Simulation summary

Crystal & Space group & Case & Method & Result \\
\hline
CoZn3 & I4/mmm & - & r2SCAN & volume per atom 12.7 Å3/atom \\
ZnNi9O10 & No. 2 & - & r²SCAN+U & volume per atom 9.2 Å3/atom \\
Mg3AlN & No. 221 & (1 1 1)-oriented surface & r2SCAN & electron work function 4.18 eV \\
Fe6GaSi & No. 123 & - & PBEsol+DMFT at 600 K with a fixed double counting, paramagnetic & paramagnetic DMFT band gap 0.0 eV; largest unscreened (instantaneous) local moment along one axis within DMFT 2.63 μ_B; largest screened local moment along one axis from paramagnetic DMFT 2.35 μ_B \\